Computed values

CaN2Cl2 (C2/m, monoclinic) by vdW-DF-cx (remark: doubtful) -> harmonic mean of the directional hole effective masses 4.342 m0
Mg2Zn2SeTe3 (Cm) by r2SCAN+D3(BJ)-ATM -> harmonic mean of the directional hole effective masses 0.362 m0
KFe2IO6 (R3) by r2SCAN meta-GGA (remark: doubtful) -> harmonic mean of the directional hole effective masses 3.276 m0
strontium orthosilicate (Sr2SiO4) (I4/mmm, tetragonal) by DFT (PBEsol) -> harmonic mean of the directional hole effective masses 1.143 m0, VRH shear modulus G 84.47 GPa, VRH Young's modulus 210.7 GPa, elastic tensor component C11 229.9 GPa, elastic tensor component C12 93.53 GPa
SbN2F5 (Immm, orthorhombic) by r2SCAN+D3(BJ) (remark: doubtful) -> harmonic mean of the directional hole effective masses 5.380 m0
LiVS3 (Cm, monoclinic) by r2SCAN meta-GGA -> harmonic mean of the directional hole effective masses 1.710 m0
K2AlO2F (P-3m1) by DFT (PBEsol) -> harmonic mean of the directional hole effective masses 4.064 m0, VRH shear modulus G 51.09 GPa, VRH Young's modulus 130.0 GPa, elastic tensor component C11 155.2 GPa, elastic tensor component C12 74.54 GPa
NaCu2PSe4 (I-42m, tetragonal) by r2SCAN+D4+SOC -> harmonic mean of the directional hole effective masses 0.753 m0
Be2PN3 (Cmc21, orthorhombic) by r2SCAN+D3(BJ)-ATM -> harmonic mean of the directional hole effective masses 0.961 m0
Rb2AgRhH6 (P-3m1, trigonal) by r2SCAN+D3(BJ)-ATM -> harmonic mean of the directional hole effective masses 1.407 m0
Cd3PbTe4 (Pmm2, orthorhombic) by DFT (PBEsol) -> harmonic mean of the directional hole effective masses 0.723 m0
Al3GaTiO8 (Cm, monoclinic) by DFT (PBEsol) (remark: doubtful) -> harmonic mean of the directional hole effective masses 3.648 m0